formula; symmetry; theory; remark; mean distance from W to its 14 nearest neighbours [Å]
Mn6Mo2W; Fmmm; r²SCAN; doubtful; 2.823